Computed values

4H-SiC, pair made of Mg on the Si site and the C self-interstitial, k configuration on the Si sublattice, M(q = -1) = 1 μ_B, M(q = -2) = 0 μ_B
functional: r2SCAN + one-dimensional multiphonon theory with HSE06 coupling
remark: such values missed their lab check badly, and real capture can be far faster
electron capture cross section by direct multiphonon emission at room temperature for the defect in charge state -1: 7.1e-17 cm²

monoclinic HfO<sub>2</sub>, pair made of Ti on the Hf site and interstitial N, μ<sub>tot</sub>(q = 0) = 1 μB, μ<sub>tot</sub>(q = -1) = 0 μB
functional: r2SCAN + one-dimensional multiphonon theory with HSE06 coupling
remark: one charge is never the lowest (negative U); depends on where the coupling is taken; such values missed their lab check badly, and real capture can be far faster
electron capture cross section by direct multiphonon emission at room temperature for the defect in charge state 0: 9.3e-20 cm²

beta-Ga<sub>2</sub>O<sub>3</sub> (C2/m), pair made of Hf on the Ga site and a vacant O site, on the 6-fold O-coordinated Ga site (mean Ga–O 2.00 Å) and the 4-fold Ga-coordinated O site (mean O–Ga 2.01 Å), magnetic moment 1 μB in the +2 charge state and 0 μB in the +1 state, metastable configuration for charges +2 and +1
functional: HSE06 + one-dimensional multiphonon theory
remark: one charge is never the lowest (negative U); the pair isn't bound at some charges; the host also self-traps holes; the repulsion is overstated; such values missed their lab check badly, and real capture can be far faster
hole trapping cross-section at room temperature, direct multiphonon mechanism, trap charge +1 before capture: 1e-23 cm²
hole trapping cross-section at 450 K, direct multiphonon mechanism, trap charge +1 before capture: 1.8e-22 cm²
hole capture coefficient C<sub>p</sub> at room temperature by direct multiphonon capture, initial charge state +1: 6e-17 cm³/s
E<sub>a</sub> of the hole-capture cross-section σ<sub>p</sub>(T) around 300 K (initial charge state q = +1): 0.19 eV

beta-Si<sub>3</sub>N<sub>4</sub>, pair made of C on the N site and a vacant N site, N sites: CN = 3 to Si, d<sub>avg</sub> = 1.73 Å, and CN = 3 to Si, d<sub>avg</sub> = 1.74 Å, M = 0 μB (q = 0), 1 μB (q = -1)
functional: HISS + one-dimensional multiphonon theory with HSE06 coupling
remark: one vibration describes it poorly; from an extrapolated curve; such values missed their lab check badly, and real capture can be far faster
electron capture cross section by direct multiphonon emission at room temperature for the defect in charge state 0: 2.2e-16 cm²

hafnon (HfSiO<sub>4</sub>), Cu on the Hf site, μ<sub>tot</sub>(q = -1) = 2 μB, μ<sub>tot</sub>(q = -2) = 1 μB
functional: HISS + one-dimensional multiphonon theory with HSE06 coupling
remark: from an extrapolated curve; other routes probably dominate; such values missed their lab check badly, and real capture can be far faster
hole trapping cross-section at room temperature, direct multiphonon mechanism, trap charge -2 before capture: 2.7e-19 cm²

InGaZnO4 (P2/m), Sn on In's site next to W on In's site, with its cations ordered, on the In site with 6 O neighbours at a mean 2.19 Å and the In site with 6 O neighbours at a mean 2.19 Å, net spin 1 μB at charge +3 and 2 μB at charge +2, in a metastable form at charge +2
functional: DD-r2SCAN + one-dimensional multiphonon theory with HSE06 coupling
remark: the pair isn't bound at some charges; the carrier changes its orbital on the way; from an extrapolated curve; near or past the s-wave limit, so it only shows fast capture; such values missed their lab check badly, and real capture can be far faster
electron capture cross section by direct multiphonon emission at room temperature for the defect in charge state +3: 2.8e-13 cm²

aluminum nitride AlN, pair made of Hf on the Al site and a vacant N site, μ<sub>tot</sub>(q = 0) = 2 μB, μ<sub>tot</sub>(q = -1) = 1 μB
functional: DD-r2SCAN + one-dimensional multiphonon theory with HSE06 coupling
remark: from an extrapolated curve; such values missed their lab check badly, and real capture can be far faster
electron capture cross section by direct multiphonon emission at room temperature for the defect in charge state 0: 1.8e-20 cm²

gallium nitride GaN, pair made of As on the N site and a vacant N site, μ<sub>tot</sub>(q = 0) = 1 μB, μ<sub>tot</sub>(q = -1) = 0 μB
functional: r2SCAN + one-dimensional multiphonon theory with HSE06 coupling
remark: other routes probably dominate; such values missed their lab check badly, and real capture can be far faster
hole trapping cross-section at room temperature, direct multiphonon mechanism, trap charge -1 before capture: 1.1e-23 cm²

rutile SnO<sub>2</sub>, Co on the Sn site, μ<sub>tot</sub>(q = +1) = 2 μB, μ<sub>tot</sub>(q = 0) = 1 μB
functional: HSE06 + one-dimensional multiphonon theory
remark: the spin is unsure; other routes probably dominate; such values missed their lab check badly, and real capture can be far faster
hole trapping cross-section at room temperature, direct multiphonon mechanism, trap charge 0 before capture: 2.5e-19 cm²
hole trapping cross-section at 150 K, direct multiphonon mechanism, trap charge 0 before capture: 2e-19 cm²
hole trapping cross-section at 450 K, direct multiphonon mechanism, trap charge 0 before capture: 3.1e-19 cm²
hole capture coefficient C<sub>p</sub> at room temperature by direct multiphonon capture, initial charge state 0: 2.5e-12 cm³/s
E<sub>a</sub> of the hole-capture cross-section σ<sub>p</sub>(T) around 300 K (initial charge state q = 0): 0.01 eV